Calculated properties

3C-silicon carbide (space group F-43m, No. 216), phosphorus–vacancy defect pair (P_Si–v_Si) by DFT (r2SCAN) (remark: P_Si–v_Si(+1) can rearrange into a lower defect; P_Si–v_Si can rearrange into a lower defect; v_Si can rearrange into a lower defect) => binding energy Eb (P_Si• + v_Si× ⇌ (P_Si-v_Si)•, > 0 is attractive) 0.07 eV
Cu3VTe3S (space group R3m), (02-21) surface, ending in V over TeS, from the bulk band edges by DFT (r2SCAN) => E_vac − E_CBM 3.60 eV